Calculated properties

## hydroxylated hexagonal La2O3(0001) (10.0 OH/nm²), Al atom (in C2H5Al; bonded to C, and to 3 O of the surface) of the adsorbed product of the step O-H* + O-AlEt2* → (O)2AlEt* + C2H6 (earlier: AlEt3 monomer binds at O-H and loses Et as C2H6), adsorbed at a surface density of 0.83 × 10¹⁴ per cm²
r2SCAN ΔSCF on r2SCAN+rVV10 geometries results
remark: not checked against measurements; one of several forms of this termination; the surface is metastable, as it has a lower form; the product may have lower forms
initial-state part of the Al 2p3/2 shift (relative to Al bonded to 3 C in gaseous AlEt3): -1.72 eV